Calculated properties

triclinic C3H12NNaO8P2 (space group P-1, No. 2) was studied in r2SCAN+rVV10, where its mean Bader basin volume (Na) equals 8.2 Å³, its mean Bader basin volume (C) equals 7.9 Å³, its mean Bader basin volume (P) equals 3.6 Å³, its mean Bader basin volume (O) equals 17.4 Å³, its mean Bader basin volume (N) equals 13.2 Å³ and its mean Bader basin volume (H) equals 3.2 Å³.